Simulation summary

- aqueous-phase ligand substitution step [Pt(H2O)4]²⁺ + C3H4N2 ⇄ [Pt(C3H4N2)(H2O)3]²⁺ + H2O, ligand, in any protonation state: pyrazole: ωB97M-V/SMD//B3LYP-D4 with no outer waters (remark: this method missed its lab check; the method's mean absolute error on like measurements is 8.1 log units) log10 of the binding constant at 25 °C 12.4, standard Gibbs energy of reaction at 25 °C -71.1 kJ/mol
- aqueous-phase conversion of [Ga(H2O)6]³⁺ to [Ga(C3H2O4)(H2O)4]⁺ by uptake of C3H2O4²⁻ and loss of 2 H2O, ligand, in any protonation state: malonate: r2SCAN-D4/SMD//B3LYP-D4 with no outer waters (remark: the same calculation in ωB97M-V/SMD missed its lab check; the method's mean absolute error on like measurements is 8.8 log units) log10 of the binding constant at 25 °C 25.1
- conversion of aqueous [Ru(H2O)6]²⁺ to [Ru(C2H3O2)(H2O)5]⁺ by uptake of C2H3O2⁻ and loss of H2O, ligand, in any protonation state: acetate: ωB97M-V/SMD//B3LYP-D4 with 12 explicit outer waters (remark: this method missed its lab check; the method's mean absolute error on like measurements is 1.8 log units; a structure keeps a stray imaginary mode) log10 of the binding constant at 25 °C 2.8, standard Gibbs energy of reaction at 25 °C -16.0 kJ/mol
- binding of F⁻ to [SnF(H2O)3]⁺ in water to give [SnF2(H2O)] and 2 H2O: DLPNO-CCSD(T)/CBS//B3LYP-D4 plus ωB97M-V/SMD solvation with no outer waters (remark: the same calculation in ωB97M-V/SMD missed its lab check; the method's mean absolute error on like measurements is 9.5 log units) log10 of the binding constant at 25 °C 21.8